Computed values

Compound  Symmetry  Method  Remark  Effective mass of electrons [m0]
germylrubidium  #11  DFT-PBEsol  doubtful: two programs disagree under PBEsol  0.85
MgBeHg2Te4  #121  DFT-r2SCAN  -  0.10